Computed values

We ran LDA on the (100) facet of beta-InGaO3 (19.1 Å thick film) (remark: doubtful: it includes the strain energy of another functional's geometry) and found that its γ_surf is 0.73 J/m².

When Hf2Zr2TiN5 (R-3m) is calculated with GGA-PBEsol, the electronic density of states near the Fermi level (within about 0.4 eV) is 0.340 states/eV per atom.

We ran r2SCAN+D3(BJ) on ordered W0.5Mo0.5S2 (Cm) (remark: doubtful) and found that its conduction-band effective mass is 0.63 m_0.

When ordered Al1.5In4.5S7 (Pm) is calculated with optB88-vdW, the electronic density of states near the Fermi level (within about 0.4 eV) is 0.166 states/eV per atom.

When HfTiO4 (P2/c) is calculated with GGA-PBE, the lattice parameter a is 5.510 angstrom, the b lattice parameter is 5.523 angstrom, the unit cell dimension c is 5.809 angstrom, the mass density is 6.181 g/cc, the mean nearest-neighbour distance is 1.962 angstrom and the lattice angle β of the conventional cell is 118.0 deg. Measurements on HfTiO4 (Pbcn) find a density of 7.21 g/cm³.

We ran PBE0@PBE on the (100) facet of BAl2P2As (Imm2) (9.2 Å thick film) and found that its electron affinity is 3.97 eV.

When the (110) facet of tetra-auricupride (AuCu) (4.0 Å thick film) is calculated with GGA-PBE, the work function Φ is 5.20 eV.

We ran vdW-DF-cx on the (0001) surface of Mn3Ir (P63/mmc) (6.0 Å film) (remark: doubtful) and found that its electronic density of states near the Fermi level (within about 0.2 eV) is 1.712 states/eV per atom.

When TiSe (P63/mmc) is calculated with GGA-PBEsol, the electronic density of states near the Fermi level (within about 0.2 eV) is 0.568 states/eV per atom.

We ran LDA on the (001) facet of FeB (iron monoboride) (Cmcm) (7.4 Å thick film) and found that its work function Φ is 5.36 eV. Experimentally, FeB (Pnma) has a work function of 3.6 eV.

When a film with its surfaces parallel to the (110) planes of TiNbRu2 (~9 Å thick, outermost Ru replaced by Ir) is calculated with GGA-PBEsol, the mean nearest-neighbour distance is 2.614 angstrom, the thickness d from the bottommost to the topmost atom is 6.780 angstrom and the d_NN between a substituted site and the rest of the film is 2.543 angstrom.

When a Sb-for-Ta substitution in theta-tantalum mononitride (P-6m2) (1 out of 18) is calculated with PET-OMAD-S (machine-learned potential), the ΔE_sub is 5.28 eV.

When the (100) surface of WGeSi (I4mm) (6.5 Å film) is calculated with GGA-PBEsol, the γ_surf is 2.60 J/m².

When a 2D form of BN (boron nitride) is calculated with HSE06, the calculated largest energy gap near the Fermi level is 5.595 eV and the calculated gap between the highest occupied and lowest unoccupied levels is 5.595 eV.

When In substituting for Pb in 4H-PbI2 (P63mc) (1 in 8) is calculated with PBE+D3(BJ) (remark: doubtful: the moment doesn't fit the electron count, so bands are partly filled on this k-mesh), the total spin moment per cell is 0.778 μ_B and the largest on-site spin moment is 0.230 μ_B.

When the (001) surface of HfTi4N5 (Immm) (22.7 Å film) is calculated with GGA-PBE, the electronic density of states near the Fermi level (within about 0.2 eV) is 0.432 states/eV per atom.

When the (101) facet of Pt2Si (diplatinum silicide) (I4/mmm) (9.8 Å thick film) is calculated with GGA-PBEsol, the mean nearest-neighbour distance is 2.392 angstrom, the film thickness t from the outermost nuclear positions is 7.683 angstrom and the shortest interatomic distance d_min is 2.354 angstrom.

When the (110) surface of cubic BAs (F-43m) (16.9 Å film) is calculated with GGA-PBE, the ionization potential is 4.98 eV.

When a neutral C vacancy (site 1 of 5) in Al4HfZrC5 (R3m) (33-atom host supercell) is calculated with GGA-PBEsol, the electronic density of states near the Fermi level (within about 0.4 eV) is 0.147 states/eV per atom.

When ZrSiC2 (R3m) is calculated with r²SCAN, the lattice parameter a is 3.309 angstrom and the unit cell dimension c is 16.90 angstrom.

When a N-for-O substitution (site 4 of 4) in ordered Mg0.25Zn0.75O (P3m1) (1 out of 16) is calculated with r2SCAN+D4, the ΔE_sub is 5.03 eV.

We ran r²SCAN on the (100) facet of argutite (germanium oxide) (11.1 Å thick film) and found that its ionization potential is 8.78 eV.

We ran rev-vdW-DF2 on the (100) facet of ordered Ta0.5Nb0.5N (Imm2) (5.9 Å thick film) and found that its electronic density of states near the Fermi level (within about 0.2 eV) is 0.625 states/eV per atom.

We ran GGA-PBEsol on the (111) facet of face-centered cubic zirconium (12.9 Å thick film) and found that its γ_surf is 1.66 J/m². Experiment gives Zr (α (hcp), P63/mmc) a mean surface energy of 1.9 J/m².

When the (11-20) facet of SnPbSTe (R3m) (6.6 Å thick film) is calculated with HSEsol, the electron affinity is 4.02 eV.

When the (11-20) facet of LiPd (P-6m2) (5.5 Å thick film) is calculated with LDA (VWN) (remark: doubtful), the electronic density of states near the Fermi level (within about 0.2 eV) is 0.388 states/eV per atom.

When a neutral P vacancy (site 2 of 4) in ordered Ga0.25Al0.75P (P1) (32-atom host supercell) is calculated with LDA (remark: doubtful: the moment doesn't fit the electron count, so bands are partly filled on this k-mesh), the total spin moment per cell is 0.676 μ_B and the largest on-site spin moment is 0.070 μ_B.

When the (100) facet of ordered AlP0.6As0.4 (Imm2) (7.9 Å thick film) is calculated with HSE06@PBE, the ionization potential is 6.06 eV.

When an In-for-Si substitution in LaNi2SnSi (I4mm) (1 out of 5) is calculated with r2SCAN+rVV10, the electronic density of states near the Fermi level (within about 0.4 eV) is 0.625 states/eV per atom.

We ran LDA on a sheet of SbVC2 (R3m) (2 layers) (remark: doubtful) and found that its ionization potential is 6.10 eV.

When ZrSnHf2Si4O16 (Immm) is calculated with GGA-PBE, the mean interatomic distance between zirconium and its 6 nearest neighbouring atoms is 2.077 angstrom.

When the (11-20) facet of Nb2CN (P3m1) (4.9 Å thick film) is calculated with GGA-PBE, the electronic density of states near the Fermi level (within about 0.2 eV) is 0.344 states/eV per atom.